Calculated properties

- H/Al(111) with 1.2 H atoms nm⁻² adsorbed on the originally clean surface, 0.83 nm^2 surface supercell: r2SCAN+rVV10 broken back-bond count per simulation cell 0.0
- HCl-dosed-and-adsorbed Si(100)(2×1)-H (one H atop each dimer atom, 1.7 HCl taken up per nm²), 1.18 nm^2 surface supercell: r2SCAN+rVV10 (remark: a rebuilt layer, which a real surface needn't reach) broken back-bond count per simulation cell 2
- originally bare (0001) face of alpha-Al₂O₃ with 0.7 oxygen atoms removed per square nanometer and 2 Br put in place of each, 1.37 nm^2 surface supercell: r2SCAN+rVV10 broken back-bond count per simulation cell 0.0
- β-Si3N4(0001) with 6.0 OH and 6.0 NH per nm², after replacing 2.0 OH per nm² by F, 1.50 nm² cell: r2SCAN+rVV10 (remark: the starting surface has a lower form) broken back-bond count per simulation cell 0.0